{"compound": "amorphous InGaZnO_x (In/Ga/Zn molar ratio 3/1/2)", "system": "O atom (bonded to 1 In, 1 Ga and 2 Zn; 3.10 Å from the defect) at interstitial H (charge -1; as H on metal; nearest metals Zn at 1.7 Å, In at 2.0 Å, Ga at 2.9 Å, Zn at 2.9 Å and Zn at 3.2 Å)", "method": "LAK on r2SCAN geometries", "remark": "such values missed their lab check; a learned potential made the glass; usually not the lowest form at this charge", "¹⁷O NMR quadrupolar coupling parameter C_Q [MHz]": 3.09}